Computed values

NbS [Pm-3m, no. 221] by rMS-RPBEl -> DOS within ~0.2 eV of E_F 0.510 states/eV per atom
Zn2Nb [P6/mmm, no. 191] by DFT-r2SCAN -> formation energy from the elements -0.08 eV per atom
SrHfN2 [P4/nmm], on the lattice of SrTiN2 by ωB97X -> theoretical E_g (direct) 6.999 eV
AlTi [P-6m2, no. 187] by DFT-PBEsol -> DOS within ~0.2 eV of E_F 1.268 states/eV per atom, mean Fermi speed 2.921 10⁵ m/s
Zr3TaC [Pm-3m], on the lattice of Ti3TaC by DFT-r2SCAN -> DOS within ~0.2 eV of E_F 0.646 states/eV per atom
TiGeO4 [I-4m2] by DFT-r2SCAN (remark: doubtful) -> m_e* 1.11 m_e
Sc2SiTe [R-3m, no. 166], +2% biaxial strain in the (10-10) plane by DFT-HSE06 -> lowest optical phonon frequency at Γ (imaginary shown as negative) 118.2 cm^-1
Ge2SiC [R3m, no. 160] by optB86b-vdW -> DOS within ~0.4 eV of E_F 0.119 states/eV per atom
Ni2ZrLa [Amm2, no. 38] by MACE-MPA-0 (machine-learned potential) -> lowest optical phonon frequency at Γ (imaginary shown as negative) 85.74 cm^-1
Ba2SrMgO [P4/mmm] by DFT (LDA) -> V/N 30.5 Å^3/atom
SnCaBa2Te4 [P2/m, no. 10], on the lattice of Sr2CaSnTe4 by HISS+SOC -> theoretical bandgap 1.65 eV
CuK4RbO2S [P4/mmm, no. 123] by HISS+SOC -> lowest optical phonon frequency at Γ (imaginary shown as negative) 53.89 cm^-1
Cu2NiSc3 [Cmmm, no. 65], +1.5% biaxial strain in the (001) plane by AM05 -> DOS within ~0.2 eV of E_F 0.724 states/eV per atom
ordered Cd0.2Zn0.8Se0.2Te0.8 [R3m, no. 160], +1.2% biaxial strain in the (10-10) plane by PET-MAD-S 1.6 (machine-learned potential) (remark: without LO-TO splitting) -> highest-frequency Γ mode without LO–TO splitting 216 cm^-1
Ni4PtMn [P2/m, no. 10] by DFT-PBEsol -> V/N 11.6 Å^3/atom
Ca2SiO4 [Fddd, no. 70] by DFT-r2SCAN -> D_calc 3.119 g cm⁻³, average nearest-neighbour interatomic distance 1.829 angstrom, cell length a 6.139 angstrom, unit-cell edge length b 9.808 angstrom, c-axis lattice parameter 12.18 angstrom, mean distance d_avg of the 6 nearest atoms from the Ca site 2.378 angstrom; vs measured: Ca2SiO4 (phase not stated): density = 3.27 g/cm³ (monoclinic)